Simulation summary

When Rb7Li5Cd3Mn2Fe2Se14 in #5 is calculated with HSE06, the calculated minimum direct band gap is 2.37 eV.